First-principles data

a (110)-oriented InAgAu2Y3Mg2 surface (space group #38) (7.7 Å slab) was studied in HSE06 (remark: doubtful: it includes the strain energy of another functional's geometry), where its surface energy σ equals 1.20 J/m2. Within PBEsol+D3(BJ), a Sn-for-Al substitution (site 3 of 4) in Al4Ga2P5As (space group #8) (1 out of 12) (remark: doubtful: it includes the strain energy of another functional's geometry) is found to have a substitution energy of 1.68 eV.